Calculated properties

When the reaction MoCl5 → MoCl4* + Cl* at a full inhibitor layer of trimethoxy(propyl)silane (bound by Si(nPr)(OMe)3 → SiC5H13O2* + CH2O* + ½ H2; 2.0 per nm²), less one molecule per cell, on bare W(110) (1.48 nm² cell) is calculated with optB88-vdW//r2SCAN+rVV10 (remark: not checked against measurements; other bonds change too; the reference layer relaxed to a lower form), the E(adsorbed products) − E(separated reactants) is -6.14 eV.
We ran ωB97M-V/C-PCM//B3LYP-D4 with no outer waters on the anation of aqueous [CrCl(H2O)5]²⁺ by Cl⁻ yielding [CrCl2(H2O)4]⁺ + H2O (remark: the same calculation in ωB97M-V/SMD missed its lab check) and found that its log K for binding at 25 °C is 11.6.
We ran DFT-PBEsol on Ag at the Rh Σ11 (113) symmetric tilt GB with [1-10] tilt axis (fcc) (one segregated atom for every 0.84 nm² of boundary) (remark: the same calculation in r2SCAN missed its lab check) and found that its E_seg at the most favorable segregation site, relative to a substitutional site in bulk Rh (negative if bound) is -0.35 eV.
When a Ga atom (bonded to 4 O at 1.81 to 1.89 Å) in amorphous Ga-Zn oxide (Ga:Zn = 2:1) (defect-free, quenched sample 2) is calculated with DFT-r2SCAN (remark: such values missed their lab check; a learned potential made the glass), the ⁷¹Ga NMR quadrupolar coupling parameter C_Q is 15.6 MHz and the asymmetry parameter η of the electric field gradient tensor is 0.25.
We ran ωB97M-V/SMD//B3LYP-D4 with no outer waters on the aqueous species Co(C6H5O)(H2O)5⁺ (octahedral, quartet, ligand bound by 1 phenolic O; ligand, in any protonation state: phenolate) and found that its Wiberg bond order from Co to the ligand's phenolic O is 0.29, its smallest Co–O(water) Wiberg bond index (WBI) is 0.14 and its largest Co–water Wiberg bond order is 0.15.
We ran r2SCAN+rVV10 on the polar Pca2₁ phase of HfO2 with 18.8 cat.% Ti (zero external stress, one Hf26Ti6O64 SQS supercell, one domain, index 1 for the long axis and 3 for the polar axis, pointing along P relative to fluorite) (remark: not checked against measurements; functionals disagree widely) and found that its piezoelectric coefficient e33 is -2.02 C/m2.
When CN* on Si/Ti-terminated Ti5Si3(0001) (1.44 nm² of surface per periodic cell) is calculated with RPBE//rev-vdW-DF2 (remark: not checked against measurements; the surface itself rearranges; at best metastable in rev-vdW-DF2; lies above a mixture of thinner and denser layers in rev-vdW-DF2; its magnetic state may differ from rev-vdW-DF2's), the mean formation energy per adsorbate at 10.4 per nm², referenced to CH4(g), NH3(g) and H2(g) is 2.83 eV.
We ran scalar-relativistic PBE0 on the isolated neutral Ti–Pb diatomic system (lowest electronic state found, relative to the separated-atom limit) (remark: not checked against measurements; lacks spin-orbit coupling, which matters here) and found that its interatomic potential energy U(r) at r = 1.6 Å is 17.21 eV, its interatomic potential energy U(r) at r = 1.8 Å is 7.135 eV, its interatomic potential energy U(r) at r = 2 Å is 2.411 eV, its interatomic potential energy U(r) at r = 2.2 Å is 0.077 eV and its interatomic potential energy U(r) at r = 2.4 Å is -1.217 eV.
We ran a collision-limit estimate on r2SCAN-D4//PBE0-D3(BJ) on the gas-phase reaction [InF]2 → 2 InF (remark: not checked against measurements) and found that its upper limit of log10 k∞ (k∞ in s⁻¹) at 200 °C is 0.9, its upper limit of log10 k∞ (k∞ in s⁻¹) at 300 °C is 3.6 and its upper limit of log10 k∞ (k∞ in s⁻¹) at 400 °C is 5.5.
When Hf(HI)(NH)I3 adsorbed on Hf/N-terminated HfN(100) is calculated with r2SCAN+rVV10//rev-vdW-DF2 (remark: the same calculation in rev-vdW-DF2 missed its lab check; the program warned about an electronic state; some starts fell apart, so it may be short-lived), the E_form using solid Hf and HI, NH3 and H2 gases as references is -10.47 eV.
We ran transition-state theory on HSE06-D3(BJ)//r2SCAN+rVV10 on the reaction SiHCl3(g) → SiHCl2* + Cl* (dissociative adsorption; the two halves go to the two atoms of one dimer) at whichever two nearby dimer atoms give the lowest path (bare Si and bare Si) on clean Si(001)-2×1 at an in-plane strain of +1.5% (cell cross-section 2.44 nm² parallel to the surface) (remark: r2SCAN+rVV10 missed its lab check on barriers; a barrierless path may exist) and found that its log10 k_ads→TS (k in s⁻¹) at 800 °C is 11.4 and its log10 k_ads→TS (k in s⁻¹) at 1000 °C is 11.5.
We ran ωB97M-V/SMD//B3LYP-D4 with no outer waters on Fe(NH3)(H2O)5²⁺ (aq) (octahedral, S = 2) and found that its Fe–NH3 Wiberg bond index is 0.23 and its Fe–OH2 Wiberg bond index is 0.15.
We ran transition-state theory on r2SCAN+rVV10 on the reaction Si-O + H2O → Si-OH + H-O of one molecule with one Si-O bond in a-CaMgSi2O6 (at one 1.61 Å bond between the attacked Si (bonded to 4 O) and the leaving O (bonded to 1 Si and 3 Ca, at 94°, 105° and 136° to the bond), selected for its low transition state) (remark: not checked against measurements; a learned potential made the glass; other bonds change too; may be several orders of magnitude too high; the search is unsure in glasses with a metal; the highest of 2 saddles; the attacked bond doesn't fully break; no tunnelling or back reaction) and found that its log10 of the reaction rate per bond in s⁻¹ at 25 °C, in equilibrium with the gas at 1 bar is -4.2.
We ran harmonic transition-state theory on r2SCAN+rVV10//rev-vdW-DF2 on the reaction HCHO* → CH2* + O* on Sc/Si-terminated ScSi(010) (axes c < a < b) (remark: the same calculation in rev-vdW-DF2 missed its lab check on barriers; the program warned about an electronic state) and found that its log10 of the reverse rate coefficient in s⁻¹ per surface site at 300 °C, for unit coverages of the reacting species is -4.3.
We ran PBE0-D3(BJ) on gaseous [In(NEt2)]2 and found that its molecular dipole is 0.07 D, its highest occupied molecular orbital eigenvalue, ε_HOMO is -4.82 eV, its computed frontier orbital energy gap is 3.45 eV, its zero point energy is 723.5 kJ/mol, its standard molar entropy S°_m(298 K) is 579 J/(mol K) and its harmonic frequency of the strongest IR band is 2940 cm^-1.
When the aqueous equilibrium [TiO(H2O)5]²⁺ + Cl⁻ + H⁺ ⇌ [TiCl(OH)(H2O)4]²⁺ + H2O is calculated with ωB97M-V/SMD//B3LYP-D4 with 12 explicit outer waters plus a DLPNO-CCSD(T) correction found without them (remark: not checked against measurements, and ωB97M-V/SMD's mean absolute error on binding constants is 1.8 log units), the common logarithm of the reaction equilibrium constant at 25 °C is -7.3.
We ran transition-state theory on r2SCAN+rVV10 on the reaction MoCl5 → MoCl4* + Cl* at a full inhibitor layer of bis(dimethylamino)dimethylsilane (bound by SiMe2(NMe2)2 → SiC6H17N2* + ½ H2; 1.2 per nm²) on bare Pt(111) (1.67 nm² cell, gas at 10 Pa) (remark: not checked against measurements; the product can fall back, so it assumes a further step that takes 1 s; with estimated vibrations) and found that its base-10 logarithm of the per-site net rate in s⁻¹ at 250 °C, assuming no competing reactions is -0.5, its base-10 logarithm of the per-site net rate in s⁻¹ at 400 °C, assuming no competing reactions is -0.2 and its base-10 logarithm of the per-site net rate in s⁻¹ at 550 °C, assuming no competing reactions is 0.0.
We ran r2SCAN ΔSCF on r2SCAN+rVV10 geometries on an N atom (bonded to 2 C and Hf, and to Zr of the surface; one of 2 alike) of intact adsorbed Hf(NEtMe)4 on bare monoclinic-phase ZrO2 (-111) substrate (surface coverage 0.75 nm⁻²) (remark: its lab check passed, but had no case like this) and found that its N 1s core-level binding energy (CLBE, from the surface's pre-adsorption vacuum level, aligned to one measured peak) is 402.51 eV.
When the chromium interstitial in rutile titania is calculated with DFT-r2SCAN (remark: a lower state may be missing), the Cr site-projected magnetic moment inside the PAW augmentation sphere, defect charge +2 is 2.24 μ_B.
We ran ωB97M-V/C-PCM//B3LYP-D4 on hydrolysis of the Si–Ge bond in the SiGe cluster model SiH(GeH3)2-GeH3 by H2O in aqueous solution (microsolvated by 3 additional waters, in pure water, associative channel) (remark: this method missed its lab check; ωB97M-V's barriers for Ge and SiGe are far above those from measured etch rates) and found that its largest free energy barrier at 25 °C measured from the reactants or any preceding minimum is 132.9 kJ/mol and its log10 of the Eyring rate constant per bond (s⁻¹) in pure water at 25 °C is -10.5.
We ran DFT-r2SCAN on polar orthorhombic (Pca21) HfO2 with uncompensated vacancies on 3.12% of the O sites ((111) film at -2% biaxial strain, Hf32O62 cell) (remark: not checked against measurements) and found that its lattice constant a is 5.194 Å, its lattice constant b is 4.989 Å and its c-axis length is 5.008 Å.
When a Ga atom (bonded to 5 O; 3.63 Å from the defect) at interstitial H (charge -1; as H on metal; nearest metals Zn at 1.7 Å, Ga at 1.7 Å, Zn at 3.1 Å, Ga at 3.2 Å and Zn at 3.2 Å) in amorphous Ga-Zn oxide (Ga:Zn = 5:1) is calculated with DFT-r2SCAN (remark: such values missed their lab check; a learned potential made the glass; usually not the lowest form at this charge; includes a lasting rearrangement of the glass), the ⁷¹Ga NMR quadrupolar coupling parameter C_Q is 12.7 MHz and the asymmetry parameter η of the electric field gradient tensor is 0.31.
When the reaction MoO2ClBr(g) + e⁻ → MoO2Cl⁺(g) + Br(g) + 2e⁻ is calculated with PBE0-D3(BJ)//ωB97X-D3(BJ) (remark: not checked against measurements), the reaction threshold energy from thermochemistry at 0 K is 12.96 eV.
We ran r2SCAN+rVV10//rev-vdW-DF2 on the reaction [RuF5]2(g) + 11/2 SiH4(g) → Ru2Si3(s) + 5/2 SiF4(g) + 11 H2(g) (remark: this method missed its lab check, putting depositions too far uphill) and found that its ZPE-uncorrected reaction energy (electronic energies only) is -23.44 eV, its reaction free energy at 200 °C with each gas at 1 bar is -27.20 eV, its reaction free energy at 300 °C with each gas at 1 bar is -27.91 eV and its reaction free energy at 400 °C with each gas at 1 bar is -28.65 eV.